Crystal	System	Theory	Remark	Result
a-SiO2 with an OH site density of 4.1 sites/nm²	reaction O-H* + Ni(dmap)2 → O-Ni(dmap)* + Hdmap (Ni(dmap)2 = bis(1-dimethylamino-2-propoxo)nickel), 1.45 nm² cell, gas at 10 Pa	transition-state theory on ωB97M-V//r²SCAN+rVV10	not checked against measurements; one patch of a glass that a learned potential made; the slab has a lower form; with estimated vibrations	Arrhenius activation energy of desorption of the gaseous product (250 °C) 1.52 eV; log10 of the rate constant of desorption of the gaseous product in s⁻¹ (250 °C) 5.2
a-HfO2 with 6.7 F/nm²	reaction F* + Hf(NEtMe)4 → NEtMe* + HfF(NEtMe)3 (Hf(NEtMe)4 = tetrakis(ethylmethylamido)hafnium), 1.19 nm² cell, gas at 10 Pa	transition-state theory on r²SCAN+rVV10	not checked against measurements; one patch of a glass that a learned potential made; the slab has a lower form	Arrhenius activation energy of desorption of the gaseous product (250 °C) 2.03 eV; log10 of the prefactor of desorption of the gaseous product in s⁻¹ (250 °C) 22.3; log10 of the rate constant of desorption of the gaseous product in s⁻¹ (250 °C) 2.7
amorphous MoO3 with 4.1 OH per nm² (a model of molybdenum's native oxide), carrying the product of O-H* + Ru(tmm)(CO)3 → O-Ru(CO)3(tmm·H)*	reaction Ru(CO)3(tmm·H)* + H2 → Ru(CO)2(tmm·H)(H2)* + CO, 1.46 nm² cell, gas at 10 Pa	transition-state theory on optB88-vdW//r²SCAN+rVV10	not checked against measurements; one patch of a glass that a learned potential made; with estimated vibrations	Arrhenius activation energy of desorption of the gaseous product (250 °C) 0.27 eV; log10 of the rate constant of desorption of the gaseous product in s⁻¹ (250 °C) 11.1
TiN(111), with a full layer of NH in the places of the next N	reaction N-H* + MoOCl4 → N-MoOCl3* + HCl, 0.93 nm² cell, gas at 10 Pa	transition-state theory on rev-vdW-DF2//r²SCAN+rVV10	not checked against measurements; the path was followed in a higher electronic state	Arrhenius activation energy of desorption of the gaseous product (250 °C) 0.34 eV; log10 of the rate constant of desorption of the gaseous product in s⁻¹ (250 °C) 11.5